α-cristobalite SiO2(101) surface with 4.9 single silanol groups per nm², band of the symmetric Si-C stretch of CH3 bonded to Si (one mode per cell) at the reacting site after the step O-H* + SiMe3(NEt2) → O-SiMe2(NEt2)* + CH4, cell area 1.6 nm²; rev-vdW-DF2 (remark: such values missed their lab check in r2SCAN+rVV10; the product may have lower forms; less sure, as it couples to atoms that were held); harmonic frequency 587 1/cm